* single Zr atom on S-deficient freestanding monolayer 1T-ZrS₂, with a closest pair of S atoms removed from the top and bottom surfaces, saddle-point geometry for through-sheet diffusion: r2SCAN+rVV10 (remark: the spin state depends on the k-mesh) Hirshfeld magnetic moment of Zr 0.43 Bohr magnetons, net spin moment 0.0 Bohr magnetons